DFT results

r2SCAN+D3(BJ) gives ordered SrCaSi0.5Ge0.5 [Imma] (remark: doubtful: it includes the strain energy of another functional's geometry) an enthalpy of mixing ΔH_mix from the P4/nmm end members SrCaGe and SrCaSi of 0.050 meV per atom.